| Formula | Case | Method | Longest C-C bond length in the adsorbate [Å] | Length of the longest Ru-O bond within the adsorbed species [Å] | Length of the longest C-O bond within the adsorbed species [Å] | Length of the longest Ru-C bond within the adsorbed species [Å] |
|---|---|---|---|---|---|---|
| Ru(CH3C(O)CHC(CH2)O)(acac)(CO)2 adsorbed on Al/Ru-terminated RuAl(110) | acac: acetylacetonate | rev-vdW-DF2 | 1.52 | 2.19 | 1.42 | 2.00 |